Calculated properties

| crystal | case | functional | remark | result |
|---|---|---|---|---|
| a-InGaZnO (In:Ga:Zn = 1:2:1) | O atom (bonded to 1 In, 1 Ga and 1 Zn at 1.81 to 2.10 Å), quenched structure 8, no defects | HSE06 on r2SCAN geometries | such values missed their lab check; a learned potential made the glass; the sign means little, as η is near 1 | ¹⁷O NMR quadrupolar coupling parameter C_Q 3.44 MHz |
| amorphous In2O3 | O atom (bonded to 3 In; 1.58 Å from the defect) at interstitial H (charge -1; as a hydroxyl; nearest metals In at 2.4 Å, In at 2.5 Å, In at 2.7 Å, In at 2.9 Å and In at 2.9 Å) | DFT (r2SCAN) | such values missed their lab check; a learned potential made the glass; it may ionize in a larger cell; metals trap two of the electrons, and in HSE06 such forms are almost never as stable as charge +1; includes a lasting rearrangement of the glass | ¹⁷O NMR quadrupolar coupling parameter C_Q 3.83 MHz; quadrupolar asymmetry parameter η_Q 0.60 |
| amorphous In-Zn-O with In:Zn = 5:1 | O atom (bonded to 3 In and 1 Zn; 2.40 Å from the defect) at interstitial H (charge -1; as H on metal; nearest metals In at 1.9 Å, In at 1.9 Å, In at 2.3 Å, In at 3.0 Å and Zn at 3.6 Å) | LAK on r2SCAN geometries | such values missed their lab check; a learned potential made the glass; usually not the lowest form at this charge | ¹⁷O NMR quadrupolar coupling parameter C_Q -2.12 MHz |
| amorphous Ga-Zn oxide (Ga:Zn = 2:1) | O atom (bonded to 2 Ga and 1 Zn; 2.20 Å from the defect) at interstitial H (charge -1; as a hydroxyl; nearest metals Ga at 2.5 Å, Zn at 2.5 Å, Zn at 2.5 Å, Ga at 3.0 Å and Ga at 3.0 Å) | DFT (r2SCAN) | such values missed their lab check; a learned potential made the glass; metals trap two of the electrons; includes a lasting rearrangement of the glass | ¹⁷O NMR quadrupolar coupling parameter C_Q 6.27 MHz; quadrupolar asymmetry parameter η_Q 0.47 |
| a-InGaZnO (In:Ga:Zn = 3:2:1) | O atom (bonded to 3 In and 1 Zn; 3.46 Å from the defect) at an O vacancy (charge 0; the missing O was bonded to 2 In, 1 Ga and 1 Zn; nearest metals Ga at 1.5 Å, In at 2.1 Å, In at 2.6 Å, Zn at 2.9 Å and Zn at 3.0 Å) | LAK on r2SCAN geometries | such values missed their lab check; a learned potential made the glass | ¹⁷O NMR quadrupolar coupling parameter C_Q 2.18 MHz |
| amorphous Ga-Zn-O with Ga:Zn = 5:1 | O atom (bonded to 2 Ga and 1 Zn; 3.58 Å from the defect) at interstitial H (charge -1; as a hydroxyl; nearest metals Ga at 2.3 Å, Ga at 2.5 Å, Ga at 2.6 Å, Zn at 2.7 Å and Ga at 2.9 Å) | HSE06 on r2SCAN geometries | such values missed their lab check; a learned potential made the glass; metals trap two of the electrons; the sign means little, as η is near 1 | ¹⁷O NMR quadrupolar coupling parameter C_Q 4.48 MHz |
| a-InGaZnO (In:Ga:Zn = 3:1:2) | O atom (of a hydroxyl; neighbours Zn at 2.11 Å (which has 4 O), In at 2.17 Å (5 O), In at 2.34 Å (6 O); H at 0.980 Å; 0.98 Å from the defect) at interstitial H (charge +1; as a hydroxyl; nearest metals Zn at 2.4 Å, In at 2.5 Å, Zn at 2.7 Å, In at 2.8 Å and Ga at 2.8 Å) | DFT (r2SCAN) | such values missed their lab check; a learned potential made the glass | ¹⁷O NMR quadrupolar coupling parameter C_Q -5.56 MHz; quadrupolar asymmetry parameter η_Q 0.69 |
| amorphous In-Ga oxide (In:Ga = 1:2) | O atom (bonded to 3 In and 1 Ga; 3.81 Å from the defect) at an O vacancy holding one H (charge +1; as H on metal; the missing O was bonded to 1 In and 2 Ga; nearest metals Ga at 1.7 Å, In at 2.0 Å, Ga at 2.6 Å, Ga at 3.3 Å and In at 3.4 Å) | DFT (r2SCAN) | such values missed their lab check; a learned potential made the glass | ¹⁷O NMR quadrupolar coupling parameter C_Q 2.05 MHz; quadrupolar asymmetry parameter η_Q 0.50 |
| a-InGaZnO (In:Ga:Zn = 2:1:2) | O atom (bonded to 2 In and 2 Zn at 2.03 to 2.22 Å), quenched structure 5, no defects | HSE06 on r2SCAN geometries | such values missed their lab check; a learned potential made the glass; the sign means little, as η is near 1 | ¹⁷O NMR quadrupolar coupling parameter C_Q -2.67 MHz |
| a-InGaZnO (In:Ga:Zn = 2:3:1) | O atom (bonded to 2 In and 1 Ga; 2.90 Å from the defect) at an O vacancy holding one H (charge -1; as H on metal; the missing O was bonded to 1 In and 2 Ga; nearest metals In at 1.8 Å, Ga at 1.8 Å, Ga at 2.4 Å, Zn at 2.8 Å and In at 2.9 Å) | DFT (r2SCAN) | such values missed their lab check; a learned potential made the glass; metals trap two of the electrons, and in HSE06 such forms are almost never as stable as charge +1 | ¹⁷O NMR quadrupolar coupling parameter C_Q 5.48 MHz; quadrupolar asymmetry parameter η_Q 0.20 |
| a-InGaZnO4 obtained at a quenching rate of 270 K ps⁻¹ | O atom (bonded to 1 In, 2 Ga and 1 Zn; 2.53 Å from the defect) at an O vacancy with one H 4.0 Å away (charge +1; as H on metal; the missing O was bonded to 1 In and 2 Zn; the metals nearest to the vacant site are Zn at 1.8 Å, In at 2.2 Å, Zn at 2.3 Å, In at 2.8 Å and Ga at 3.1 Å) | LAK on r2SCAN geometries | such values missed their lab check; a learned potential made the glass; includes a lasting rearrangement of the glass | ¹⁷O NMR quadrupolar coupling parameter C_Q 1.71 MHz |
| amorphous In-Ga-O with In:Ga = 2:1 | O atom (neighbours Ga at 1.91 Å (which has 4 O), In at 2.15 Å (4 O), In at 2.23 Å (6 O), In at 2.30 Å (5 O); 2.61 Å from the defect) at an O vacancy with one H 2.6 Å away (charge -1; as H on metal; the missing O was bonded to 3 In and 1 Ga; the metals nearest to the vacant site are In at 1.7 Å, Ga at 2.2 Å, In at 2.2 Å, Ga at 2.5 Å and Ga at 3.5 Å) | DFT (r2SCAN) | such values missed their lab check; a learned potential made the glass; metals trap two of the electrons, and in HSE06 such forms are almost never as stable as charge +1; the sign means little, as η is near 1 | ¹⁷O NMR quadrupolar coupling parameter C_Q 1.75 MHz; quadrupolar asymmetry parameter η_Q 0.98 |
| amorphous Ga-Zn oxide (Ga:Zn = 1:5) | O atom (bonded to 4 Zn at 1.93 to 1.97 Å), defect-free, quenched sample 7 | DFT (r2SCAN) | such values missed their lab check; a learned potential made the glass | ¹⁷O NMR quadrupolar coupling parameter C_Q 1.06 MHz; quadrupolar asymmetry parameter η_Q 0.32 |
| amorphous In-Ga-O with In:Ga = 1:1 | O atom (bonded to 2 In and 1 Ga; 3.71 Å from the defect) at interstitial H (charge -1; as a hydroxyl; nearest metals Ga at 2.6 Å, In at 2.6 Å, In at 2.6 Å, Ga at 3.1 Å and In at 3.2 Å) | LAK on r2SCAN geometries | such values missed their lab check; a learned potential made the glass; it may ionize in a larger cell; metals trap two of the electrons, and in HSE06 such forms are almost never as stable as charge +1; includes a lasting rearrangement of the glass | ¹⁷O NMR quadrupolar coupling parameter C_Q 5.54 MHz |
| Ga2O3 in the amorphous phase | O atom (bonded to 3 Ga at 1.86 to 1.93 Å) (the higher in coupling of 2 such), quenched structure 6, no defects | HSE06 on r2SCAN geometries | such values missed their lab check; a learned potential made the glass | ¹⁷O NMR quadrupolar coupling parameter C_Q 6.78 MHz |
| amorphous In-Zn-O with In:Zn = 2:1 | O atom (bonded to 4 In; 2.98 Å from the defect) at an O vacancy (charge +2; the missing O was bonded to 3 In and 1 Zn; nearest metals In at 2.3 Å, In at 2.3 Å, In at 2.6 Å, Zn at 2.7 Å and In at 3.3 Å) | DFT (r2SCAN) | such values missed their lab check; a learned potential made the glass; includes a lasting rearrangement of the glass; the sign means little, as η is near 1 | ¹⁷O NMR quadrupolar coupling parameter C_Q -1.23 MHz; quadrupolar asymmetry parameter η_Q 0.93 |
| a-InGaZnO (In:Ga:Zn = 3:1:1) | O atom (bonded to 3 In and 1 Zn; 3.93 Å from the defect) at interstitial H (charge +1; as a hydroxyl; nearest metals In at 2.6 Å, Ga at 2.7 Å, In at 2.7 Å, In at 2.8 Å and In at 2.8 Å) | HSE06 on r2SCAN geometries | such values missed their lab check; a learned potential made the glass | ¹⁷O NMR quadrupolar coupling parameter C_Q -1.52 MHz |
| a-InGaZnO (In:Ga:Zn = 2:1:3) | O atom (bonded to 2 In and 1 Ga at 1.83 to 2.16 Å), quenched structure 5, no defects | HSE06 on r2SCAN geometries | such values missed their lab check; a learned potential made the glass | ¹⁷O NMR quadrupolar coupling parameter C_Q 4.11 MHz |
| amorphous In-Ga-Zn oxide (In:Ga:Zn = 2:1:1) | O atom (bonded to 1 In, 2 Ga and 1 Zn; 3.13 Å from the defect) at interstitial H (charge -1; as H on metal; nearest metals In at 1.8 Å, Ga at 1.9 Å, Ga at 2.7 Å, Ga at 3.2 Å and In at 3.2 Å) | LAK on r2SCAN geometries | such values missed their lab check; a learned potential made the glass; the structure isn't a minimum in HSE06; usually not the lowest form at this charge; includes a lasting rearrangement of the glass | ¹⁷O NMR quadrupolar coupling parameter C_Q -2.09 MHz |
| amorphous Ga-Zn-O with Ga:Zn = 1:2 | O atom (bonded to 1 Ga and 2 Zn; 3.91 Å from the defect) at an O vacancy (charge 0; the missing O was bonded to 1 Ga and 3 Zn; nearest metals Ga at 1.4 Å, Zn at 2.0 Å, Zn at 2.4 Å, Zn at 2.5 Å and Ga at 3.4 Å) | HSE06 on r2SCAN geometries | such values missed their lab check; a learned potential made the glass; includes a lasting rearrangement of the glass | ¹⁷O NMR quadrupolar coupling parameter C_Q 5.46 MHz |
| a-InGaZnO (In:Ga:Zn = 4:1:1) | O atom (bonded to 4 In; 3.76 Å from the defect) at an O vacancy (charge 0; the missing O was bonded to 3 In; nearest metals In at 1.7 Å, In at 2.1 Å, In at 2.5 Å, In at 3.1 Å and In at 3.1 Å) | DFT (r2SCAN) | such values missed their lab check; a learned potential made the glass; it may ionize in a larger cell | ¹⁷O NMR quadrupolar coupling parameter C_Q -2.59 MHz; quadrupolar asymmetry parameter η_Q 0.87 |
| amorphous Ga-Zn-O with Ga:Zn = 1:1 | O atom (bonded to 2 Ga and 1 Zn; 3.39 Å from the defect) at an O vacancy (charge +2; the missing O was bonded to 2 Ga and 1 Zn; nearest metals Zn at 2.5 Å, Ga at 2.9 Å, Ga at 2.9 Å, Zn at 2.9 Å and Ga at 3.1 Å) | LAK on r2SCAN geometries | such values missed their lab check; a learned potential made the glass; includes a lasting rearrangement of the glass | ¹⁷O NMR quadrupolar coupling parameter C_Q 5.47 MHz |
| amorphous In-Ga oxide (In:Ga = 3:1) | O atom (bonded to 3 In and 1 Ga; to 2 In and 1 Ga without the defect; 3.50 Å from the defect) at an O vacancy holding two H (charge 0; as two H on metals; the missing O was bonded to 3 In and 1 Ga; nearest metals In at 2.1 Å, Ga at 2.2 Å, In at 2.3 Å, In at 2.4 Å and In at 3.3 Å) | DFT (r2SCAN) | such values missed their lab check; a learned potential made the glass | ¹⁷O NMR quadrupolar coupling parameter C_Q -3.62 MHz; quadrupolar asymmetry parameter η_Q 0.76 |
| a-InGaZnO (In:Ga:Zn = 5:1:6) | O atom (bonded to 1 In and 2 Zn at 1.91 to 2.12 Å), quenched structure 6, no defects | HSE06 on r2SCAN geometries | such values missed their lab check; a learned potential made the glass | ¹⁷O NMR quadrupolar coupling parameter C_Q 3.72 MHz |